DFT results

Formula & Space group & Method & E_form [eV atom⁻¹] \\
\hline
Cu₂Pt & #227 & rMS-RPBEl & -0.03 \\